DFT results

At the PET-OMAD-S (machine-learned potential) level, HfIr2In (space group I4/mmm) shows a single-crystal elastic constant C44 of 111.8 GPa, a Poisson's ratio (Voigt–Reuss–Hill average) of 0.298, a longitudinal sound velocity vl (polycrystalline) of 4.490 km/s, a shear sound speed (polycrystalline) of 2.407 km/s and a ΘD (elastic) of 313.7 K.

According to GGA-PBEsol, TiWIrAl3 (space group Amm2) has a longitudinal sound velocity vl (polycrystalline) of 5.449 km/s, a shear sound speed (polycrystalline) of 2.849 km/s and a ΘD (elastic) of 387.4 K.

According to AM05, Ti3FeAl4 (space group P4/mmm) has an electronic density of states near the Fermi level (within about 0.2 eV) of 0.977 states/eV per atom.

According to HSE06+D3(BJ), Y3BiS4Se2 (space group Pm) has a formation energy of -1.86 eV per atom.

According to optB88-vdW, TiGaB (space group P-6m2) has an electronic density of states near the Fermi level (within about 0.2 eV) of 0.174 states/eV per atom and a ⟨vF⟩ of 2.897 10⁵ m/s.

At the GGA-PBEsol level, antiperovskite Sr3SnO (space group Pm-3m) (+2.4% biaxial strain in the (001) plane) shows a strain energy of 9.601 meV atom⁻¹ and an average in-plane stress (σxx + σyy)/2 (tensile > 0) of 2.313 GPa.

At the r²SCAN+rVV10 level, HfTaSe2Te2 (space group P-3m1) shows a formation energy of -0.97 eV per atom.

According to HSE06 hybrid DFT, CoPtNi (space group Imm2) has a minimum optical phonon frequency ω_min at the Γ point (imaginary modes negative) of 120.2 cm^-1.

At the MS-B86bl level, Au2Cd3 (space group P-3m1) shows an atomic volume of 21.1 Å³/atom.

According to HSE06 hybrid DFT, Ga4AlN5 (space group I-4m2) (at 2 GPa) has a calculated lowest direct band-gap energy E_dir of 3.488 eV. In the lab, Al0.2Ga0.8N (alloy, P63mc) shows an optical gap of 3.88 eV (film, 298 K, n-type, on sapphire, transmission cut-off near 320 nm, optical transmission).

According to HSE06 hybrid DFT, KRb3Ag4Se4 (space group I4mm) (+5.4% shear strain between [001] and [110]) has a calculated band gap Eg of 1.38 eV.

At the r2SCAN meta-GGA level, PbZn2Te3 (space group Imm2) (remark: without LO-TO splitting) shows a highest-frequency Γ mode without LO–TO splitting of 176 cm^-1.

According to GGA-PBEsol, Ca3Al2As4 (space group C2/c) (remark: doubtful) has an average high-frequency dielectric constant of 10.16 and a directionally averaged long-wavelength refractive index of 3.188.

According to DFT-LDA, GeSn4C (space group Cm) (at 4.5 GPa) has a calculated band gap Eg of 0.00 eV.

According to GFN1-xTB (tight binding), AlAs (+0.5% biaxial strain in the (111) plane) has a strain energy of 0.415 meV atom⁻¹ and an average in-plane stress (σxx + σyy)/2 (tensile > 0) of 0.622 GPa.

According to DFT-LDA, AlVO4 (space group Cmcm) has a shear sound speed (polycrystalline) of 4.402 km/s and a ΘD (elastic) of 664.6 K.